crystal  system  theory  remark  carbon 1s binding energy minus that of carbon bonded to 3 hydrogen atoms and one nitrogen atom in gaseous ZrCp(NMe2)3 [eV]  initial-state part of the C 1s shift (relative to C bonded to 3 H and N in gaseous ZrCp(NMe2)3) [eV]  final-state C 1s core-level shift contribution relative to the C bonded to 3 H and N in free ZrCp(NMe2)3 molecules [eV]
hydroxyl-covered monoclinic HfO2(001) with a bridging OH density of 7.6 × 10¹⁴ cm⁻²  C atom (in C11H24N3Zr; bonded to 3 H, N and Zr) of reacted ZrCp(NMe2)3 (turned into C11H24N3Zr (with H from the slab, on Hf and O)), adsorbed at a surface density of 0.95 × 10¹⁴ per cm²  r²SCAN ΔSCF on r²SCAN+rVV10 geometries  not checked against measurements; other products may be lower  -0.61  0.76  -1.37